| Crystal | Symmetry | Method | Result | experimental value |
|---|---|---|---|---|
| Al3O3N | R-3m | HSE | theoretical direct band gap 5.86 eV | - |
| Mg4CdS5 | R3m | HSE | theoretical direct band gap 3.35 eV; crystal density 2.64 g/cc; formation energy with respect to competing phases 22 meV per atom | - |
| alpha-cristobalite GeO2 | P41212 | HSE | theoretical direct band gap 5.45 eV | GeO2 (rutile, P42/mnm): band gap = 4.68 eV |
| triclinic As2I4 | P-1 | HSE | theoretical direct band gap 2.35 eV | - |
| Y4In2O9 | P21/c | HSE | theoretical direct band gap 3.75 eV | - |
| hexagonal La2Si3O9 | P63/m | HSE | theoretical direct band gap 6.28 eV; theoretical band gap in the presence of spin-orbit coupling 6.09 eV | - |
| monoclinic ordered Ba0.2Sr0.8O | C2/m | HSE | theoretical direct band gap 4.43 eV | - |
| kalsilite (AlKSiO4) | P63 | HSE | theoretical direct band gap 6.43 eV | - |
| trigonal Cu2CaS2 | P-3m1 | HSE | theoretical direct band gap 2.42 eV | - |
| trigonal BaMg2P2O8 | P-3 | HSE | theoretical direct band gap 6.63 eV | - |
| defect chalcopyrite Ga2CdTe4 | - | HSE | theoretical direct band gap 2.02 eV; theoretical band gap in the presence of spin-orbit coupling 1.71 eV | - |
| wurtzite-derived Zn2PN3 | - | HSE | theoretical direct band gap 5.02 eV | - |